Calculated properties

gaseous HfOCl, name: chlorooxohafnium by binary-encounter-Bethe (BEB) theory on Hartree-Fock orbitals with an ωB97M-V threshold (remark: not checked against measurements; Hartree-Fock's electronic state may differ from DFT's) => electron-impact total ionization cross section (TICS) at 8 eV 0.0426 Å², electron-impact total ionization cross section (TICS) at 10 eV 0.421 Å², electron-impact total ionization cross section (TICS) at 12 eV 0.751 Å², electron-impact total ionization cross section (TICS) at 15 eV 1.88 Å², electron-impact total ionization cross section (TICS) at 20 eV 4.03 Å², electron-impact total ionization cross section (TICS) at 30 eV 6.56 Å²
AlCl* dissociation to Al* and Cl* on the Mo(110) surface by harmonic transition-state theory on optB88-vdW//rev-vdW-DF2 (remark: the same calculation in rev-vdW-DF2 missed its lab check on barriers) => 200 °C forward rate constant, log10(k/s⁻¹) 9.0, 300 °C forward rate constant, log10(k/s⁻¹) 9.6, 400 °C forward rate constant, log10(k/s⁻¹) 10.0, lg(k_rev/s⁻¹) at 300 °C, site-normalised, unit coverages 7.8, base-10 logarithm of the reactive sticking coefficient at 300 °C 0.0
regular Ga-O bond near the a-HfO2/a-InGa3Zn2O8 interface, 2.2 Å into the amorphous InGa3Zn2O8 from interface 1, total charge 0, reaction: Ga-O + H2 → Ga-H + H-O by r²SCAN (remark: one path at one site in one model; the bonds that change differ from those named; only H's modes are counted; not checked against measurements) => zero-point energy contribution to the forward reaction barrier for hydrogen (¹H) -0.038 eV, ΔZPE of the forward barrier for D -0.027 eV, zero-point contribution to the barrier of the back reaction with hydrogen -0.156 eV, zero-point energy correction to the reverse barrier for deuterium -0.110 eV, zero-point vibrational energy (ZPVE) correction to the energy of reaction, with H 0.118 eV, change in reaction energy due to zero-point energy, deuterated 0.084 eV
dissociative electron capture by gaseous Ru(CO)2 to form the Ru(CO)⁻ anion and neutral CO by PBE0-D3(BJ)//ωB97X-D3(BJ) (remark: not checked against measurements) => Eth (thermochemical, 0 K) 0.82 eV
GaN in the flat-layer P6_3/mmc-type hexagonal structure (planarity imposed), 8.33% of cation sites occupied by B, lattice-matched in plane to wurtzite (0001), biaxially strained by +2%, one SQS supercell (Ga44B4N48) by LDA (remark: not checked against measurements) => unit-cell edge length a 3.163 angstrom, c 4.952 angstrom
solid Zn(hfac)2, molecular crystal, space group C2/c, 4 formula units per primitive cell, an ordered model of a disordered crystal by rev-vdW-DF2 (remark: this method missed its lab check on differences between like compounds) => zero-point contribution to ΔH_sub -3.0 kJ mol⁻¹
Si-terminated TaSi2(10-12) with one Ta atom 0.8 Å below the surface replaced by Sn, Sn moves off-site on relaxation by BEEF-vdW on rescaled rev-vdW-DF2 geometries (remark: the same calculation in rev-vdW-DF2 missed its lab check on pure metals) => formation energy of substitutional Sn on the Ta site (relative to bulk solid α-Sn and Ta) 1.57 eV
P21/c monoclinic phase of ZrO2 with Mg dopants at 3.12% of cation sites and charge-neutralizing O vacancies at 1.56% of sites, relaxed lattice parameters and positions (zero stress), one Zr31MgO63 SQS, no configurational averaging by HSE06 on r2SCAN+rVV10 geometries (remark: not checked against measurements) => highest occupied state relative to that of the ferroelectric Pca2_1 phase (anion alignment) 0.00 eV, lowest unoccupied level relative to that of the polar Pca21 phase, aligned at the anions -0.04 eV
H adatom on Rh(111) by r2SCAN+rVV10 (remark: this method missed its lab check on barriers; the slab's magnetism may be an artefact) => minimum activation energy for surface diffusion by hopping 0.114 eV
aminated monoclinic HfO2(001), with 3.8 bridging NH2 and 3.8 bridging OH per nm², recoil ejection of NH2 from the surface, whole NH2 group kicked along the outward surface normal, 2 N–Hf bonds to the surface, group's N atom 0.82 Å below the topmost atom, 1.06 nm² cell, 0 K by PBEsol on r2SCAN geometries (remark: not checked against measurements) => neutral NH2 removal energy at frozen geometry 5.32 eV
silicon nitride wet-etch step in which aqueous H3O⁺ breaks the Si-N bond of the model cluster SiF3-NHSiH3 by acid hydrolysis, associative attack at 1 molar etchant, with 3 more water molecules included explicitly by DLPNO-CCSD(T)/CBS//B3LYP-D4 plus ωB97M-V/SMD solvation (remark: this method missed its lab check; the change with temperature is unreliable; probably too high, as the hydronium must stay beside the bond; ωB97M-V's Si-N barriers are far below those from measured etch rates) => log10 of the pseudo-first-order Eyring rate constant per bond in s⁻¹ at 80 °C and 1 mol/L etchant 1.9, log10 of the pseudo-first-order Eyring rate constant per bond in s⁻¹ at 160 °C and 1 mol/L etchant 2.0
otherwise hydrogen-terminated Ge(110) surface, band of the symmetric Ge-H stretch of GeH3 bonded to Ge (one mode per cell) at the reacting site before the step GeH3* → GeH* + H2(g) (at two bonded surface atoms (Ge-GeH3 and Ge-H)), 1.4 nm² surface cell by GGA-PBEsol => avg. bond length (stretching bonds) 1.539 angstrom
alpha-quartz O2Si [P3221, #154], substitutional Mg impurity at the Si site, spin state with total moment 0 μB for defect charge 0 and 1 μB for defect charge -1 by r²SCAN (remark: it has rearranged away from the named sites; the spin is unsure; this method missed its lab check) => E(0/-) - E_VBM 0.81 eV, E_CBM - E(0/-) 5.80 eV
NH adsorbed on Al/Rh-terminated RhAl(110), supercell area of 1.01 nm² by r2SCAN+rVV10//rev-vdW-DF2 (remark: not checked against measurements) => mean formation energy per adsorbate at 1.0 per nm², against NH3(g) and H2(g) -0.29 eV, mean formation energy per adsorbate at 4.0 per nm², against NH3(g) and H2(g) -0.28 eV, mean formation energy per adsorbate at 5.9 per nm², against NH3(g) and H2(g) -0.26 eV, mean formation energy per adsorbate at 7.9 per nm², against NH3(g) and H2(g) -0.16 eV
EtCpH* → EtCp* + H* on the Ir(111) surface, EtCpH: 1-ethylcyclopentadiene by RPBE//rev-vdW-DF2 (remark: not checked against measurements) => ΔE of reaction with adsorbates at infinite separation -0.32 eV
amorphous In-Ga mixed oxide with a molar In-to-Ga ratio of 1:5, O atom (bonded to 3 Ga; 3.54 Å from the defect) at an O vacancy (charge 0; the missing O was bonded to 3 Ga; nearest metals Ga at 1.4 Å, Ga at 1.5 Å, Ga at 2.3 Å, Ga at 2.7 Å and Ga at 3.4 Å) by r²SCAN (remark: not checked against measurements; a learned potential made the glass; includes a lasting rearrangement of the glass; with the core hole its sign may differ) => O 1s binding energy shift in the initial-state approximation, relative to the O mean in the pristine film -0.06 eV, initial-state contribution to the O 1s binding energy shift, referenced to the same atom with no defect present -0.08 eV
production of NiPr2⁻ plus GeCl3 by dissociative attachment of a free electron to vapor-phase GeCl3(NiPr2) by ωB97M-V//ωB97X-D3(BJ) (remark: not checked against measurements) => Eth (thermochemical, 0 K) 2.29 eV
reaction Cu(P(CH3)3)(acac)* + H* → Cu(P(CH3)3)* + Hacac* on Al-terminated θ-CuAl2(001), Hacac: acetylacetone (enol), acac: acetylacetonate by harmonic transition-state theory on rev-vdW-DF2 (remark: this method missed its lab check on barriers; the barrier may be far too high, as the path may not begin at the reactant's lowest pose; probably too high; only an estimate, as no saddle converged) => lg(k_rev/s⁻¹) at 300 °C, site-normalised, unit coverages 3.1
Al3Sc [Pm-3m, #221], randomly distributed Sc vacancies, 12% of Sc sites, equivalent to 2.9 per 100 total lattice sites by GGA-PBEsol => DOS at EF 0.33 states/(eV atom)
LaF3(0001) surface, reaction La(OCH3)* + 2 F* → La vacancy + LaF2(OCH3)(g) at a top La atom (originally bonded to 9 F), 1.33 nm² supercell by ωB97M-V//r2SCAN+rVV10 (remark: not checked against measurements) => desorption energy (E_des) of the etch product 6.62 eV
wurtzite GaN [P63mc, #186], H interstitial, charge 0, spin 1/2, about C3v symmetry, nucleus: Ga with 4 N at 1.95 to 1.98 Å and 1 H at 2.05 Å, 2.05 Å from the atom with the most spin, mean of 3 alike by DD-PBE0 on HSE06 geometries (remark: this charge is never the stable one) => ⁶⁹Ga quadrupolar coupling constant CQ 5.49 MHz, Voronoi spin population of the atom 0.000 electrons
dimerized Si(100) (2×1) carrying 0.8 F atoms/nm² on former OH sites of an adlayer of one OH and one H per dimer, with all OH lined up on one side of the row, recoil ejection of F from the surface, F bonded to 1 surface Si atom and 0.59 Å lower than the highest atom, initial velocity along the outward normal, 1.18 nm² supercell, T = 0 K by r2SCAN molecular dynamics (remark: this method missed its lab check on differences between elements' cohesive energies) => recoil ejection threshold 6.62 eV, ratio of the recoil energy threshold to the removal energy with atoms held fixed 1.13
decomposition of chemisorbed or physisorbed AlClF to surface-bound AlCl and F on Al/Co-terminated CoAl(110) by rev-vdW-DF2 => dTS(Al-F), breaking bond 2.69 angstrom, magnitude of the imaginary vibrational wavenumber at the saddle point, slab kept rigid 136 cm^-1, Q_ads^TS (Bader, net) -0.06 e, ZPE difference between transition state and initial state -0.02 eV
Si dangling-bond center (•Si≡N3) with its Si replaced by B near the interface between SiO2 and the underlying Si3N4, depth in a-Si3N4 = 2.0 Å, relative to interface 1 by HSE (remark: one site in one model) => total spin magnetization in charge state 0 0.00 μB, shortest bond length of the B atom, to N, charge state 0 1.433 angstrom, IAO partial charge on B (charge state 0) 0.43 e